Q: What does HISS+SOC give for caesium tribromide (CsBr3) (R-3m)?
A: The theoretical smallest direct gap is 3.841 eV.

Q: What does HSEsol+SOC give for CdHg2Zn2S5(11-20) surface (R3m) (6.0 Å film)?
A: The theoretical smallest direct gap is 2.429 eV.

Task: estimate the DFT-HSE06 result for Cu2ZnSiS3Te(010) surface (Cm) (3.8 Å film).
Answer: theoretical smallest direct gap 2.744 eV

Q: What does HISS+SOC give for BaMgO2(001) surface (Pnma) (6.0 Å film)?
A: The theoretical smallest direct gap is 4.787 eV.

Task: estimate the HISS+SOC result for CsKO(001) surface (C2/m) (6.8 Å film).
Answer: theoretical smallest direct gap 2.125 eV

Task: estimate the DFT-HSE06 result for SnGe4S2Te3 (R3m).
Answer: theoretical smallest direct gap 0.962 eV

Q: What does HISS give for the (010) surface of HfTiSi2O8 (Immm) (9.4 Å film)?
A: The theoretical smallest direct gap is 3.268 eV.

Task: estimate the DFT-HSE06 result for RbLuO2(11-20) surface (P6_3/mmc) (8.5 Å film).
Answer: theoretical smallest direct gap 2.743 eV

Task: estimate the DFT-HSE06 result for InGa4NAs4(11-20) surface (R3m) (3.9 Å film).
Answer: theoretical smallest direct gap 2.683 eV

Task: estimate the HISS result for Sr3SSe2(11-20) surface (P-3m1) (6.5 Å film).
Answer: theoretical smallest direct gap 2.303 eV

Task: estimate the DFT-PBEsol result for a (001) film of KMnO4 (about 11 Å thick).
Answer: theoretical smallest direct gap 1.979 eV

Task: estimate the DFT-PBEsol result for Ca2MgWO6 (P21/c).
Answer: theoretical smallest direct gap 3.495 eV

Q: What does DFT-HSE06 give for Tl2HSBr (P21/m)?
A: The theoretical smallest direct gap is 2.597 eV.

Q: What does HISS give for MgZn3Se3Te(11-20) surface (P3m1) (6.2 Å film)?
A: The theoretical smallest direct gap is 3.355 eV.

Q: What does BEEF-vdW give for the (100) surface of KNaMoO2F4 (P4/nmm) (6.0 Å film)?
A: The theoretical smallest direct gap is 2.479 eV.

Q: What does DFT-HSE06 give for CaZnSbH(11-20) surface (R-3m) (4.3 Å film)?
A: The theoretical smallest direct gap is 2.474 eV.